{"compound": "tetragonal Ru2WO6", "space_group": "I4_1/amd", "method": "r²SCAN", "density [g cm⁻³]": 6.19, "formation energy with respect to competing phases [meV atom⁻¹]": 284, "cohesive energy of the solid [eV atom⁻¹]": 5.52}
{"compound": "hexagonal Y2ZnNiSe5", "space_group": "P6_3/mmc", "method": "r2SCAN+rVV10", "density [g cm⁻³]": 5.57, "formation energy with respect to competing phases [meV atom⁻¹]": 352, "cohesive energy of the solid [eV atom⁻¹]": 4.33, "density of states at the Fermi level [per eV per atom]": 0.62}
{"compound": "Y2ZrGeSe6", "space_group": "R3", "system": "no spin", "method": "r2SCAN+rVV10", "atomic volume [A^3/atom]": 27}
{"compound": "triclinic Cu7Ge8Sb5S24", "space_group": "P1", "system": "(11-1)-oriented surface", "method": "r2SCAN+rVV10", "surface formation energy [J/m²]": 0.5}
{"compound": "triclinic TiNb2O4", "space_group": "P1", "method": "r2SCAN+U", "formation energy [eV atom⁻¹]": -2.7}
{"compound": "Cu2AgIn3", "space_group": "Cm", "method": "r²SCAN", "density [g cm⁻³]": 8.39, "formation energy with respect to competing phases [meV atom⁻¹]": 21, "cohesive energy of the solid [eV atom⁻¹]": 3.02, "density of states at the Fermi level [per eV per atom]": 0.31}
{"compound": "monoclinic Fe2Nb4O13", "space_group": "C2/m", "method": "r2SCAN+U+rVV10", "density [g cm⁻³]": 4.59}
{"compound": "rhombohedral Y2Zn2TaN5", "space_group": "R-3m", "method": "r²SCAN", "density [g cm⁻³]": 7.41, "formation energy with respect to competing phases [meV atom⁻¹]": 274, "cohesive energy of the solid [eV atom⁻¹]": 5.23}
{"compound": "tetragonal MgNb2N4", "space_group": "P4_122", "method": "r²SCAN", "magnetic moment [μB per atom]": 0.0}
{"compound": "monoclinic SiAs9", "space_group": "C2/m", "method": "r²SCAN", "calculated electronic band gap [eV]": 1.7}
{"compound": "CuMoO3", "space_group": "P-1", "method": "r²SCAN", "density [g cm⁻³]": 5.21, "formation energy with respect to competing phases [meV atom⁻¹]": 89, "cohesive energy of the solid [eV atom⁻¹]": 5.18}
{"compound": "La4Cu3In5", "space_group": "P-6m2", "method": "GGA-PBEsol", "formation energy [eV atom⁻¹]": -0.4}
{"compound": "Sn3O2", "space_group": "R-3m", "method": "r2SCAN+rVV10", "formation energy [eV atom⁻¹]": -0.9}
{"compound": "antiperovskite La3AlN", "space_group": "Pm-3m", "method": "SCAN", "density [g cm⁻³]": 5.78, "density of states at the Fermi level [per eV per atom]": 0.46}
{"compound": "monoclinic Hg3IrO6", "space_group": "C2/c", "method": "r²SCAN", "max. atomic moment [μ_B]": 0.70, "magnetization [T]": 0.00, "energy of the lowest non-ferromagnetic order relative to the ferromagnetic state [meV per magnetic atom]": -59}
{"compound": "cubic Co2P", "space_group": "Fm-3m", "method": "r2SCAN+rVV10", "formation energy [eV atom⁻¹]": -0.5, "lab value": "Co2P (Pnma): formation enthalpy -196 kJ/mol, or -0.677 eV/atom (298 K)"}
{"compound": "tetragonal HfCr4", "space_group": "P4/nmm", "method": "r2SCAN+rVV10", "magnetic moment [μB per atom]": 0.0}
{"compound": "rhombohedral Sr6TiRu3TaO18", "space_group": "R3", "method": "HSE06", "calculated Eg (direct) [eV]": 1.56}
{"compound": "P12O25", "space_group": "Pmn21", "method": "r2SCAN+rVV10", "formation energy [eV atom⁻¹]": -2.0}
{"compound": "rhombohedral Li2RuWO6", "space_group": "R3", "method": "r2SCAN+U", "atomic volume [A^3/atom]": 10}
{"compound": "cubic MnO", "space_group": "Pa-3", "method": "r2SCAN+U", "B0 [GPa]": 120, "lab value": "MnO (manganosite, Fm-3m): bulk modulus 162 GPa (powder, isothermal, static compression)"}
{"compound": "monoclinic Na2S4O6·2H2O", "space_group": "C2", "method": "r2SCAN+rVV10", "density [g cm⁻³]": 2.22, "formation energy with respect to competing phases [meV atom⁻¹]": 41, "cohesive energy of the solid [eV atom⁻¹]": 3.91}
{"compound": "monoclinic Mg2Cr2S5", "space_group": "C2/m", "method": "r2SCAN+rVV10", "formation energy [eV atom⁻¹]": -1.3}
{"compound": "La2NiSnS6", "space_group": "P-1", "method": "r2SCAN+rVV10", "max. atomic moment [μ_B]": 1.41, "magnetization [T]": 0.00, "energy of the lowest non-ferromagnetic order relative to the ferromagnetic state [meV per magnetic atom]": -12}
{"compound": "cubic ordered Zn3Sb0.5As1.5", "space_group": "Ia-3", "system": "(111)-oriented surface", "method": "r2SCAN+rVV10", "surface formation energy [J/m²]": 0.5}
{"compound": "rhombohedral KOsO3", "space_group": "R-3", "method": "r²SCAN", "formation energy [eV atom⁻¹]": -1.4}
{"compound": "tetragonal Cu3Co2Se4", "space_group": "P-42m", "method": "r²SCAN", "G [GPa]": 27, "E-modulus [GPa]": 71}
{"compound": "monoclinic ZnAl2SnO6", "space_group": "Cm", "method": "r2SCAN+rVV10", "atomic volume [A^3/atom]": 10}
{"compound": "Hg7BeSe8", "space_group": "F-43m", "method": "r2SCAN+rVV10", "magnetic moment [μB per atom]": 0.0}
{"compound": "tetragonal BaNiSi2O6", "space_group": "I4/mmm", "system": "(001)-oriented surface, ISPIN = 1", "method": "GGA-PBEsol", "surface formation energy [J/m²]": 0.6}
{"compound": "hexagonal Sc4C2OCl2", "space_group": "P6_3mc", "method": "r²SCAN", "formation energy [eV atom⁻¹]": -1.9}
{"compound": "Co2AlSi2", "space_group": "P3m1", "system": "(0001) surface, no spin", "method": "r²SCAN", "surface formation energy [J/m²]": 1.9}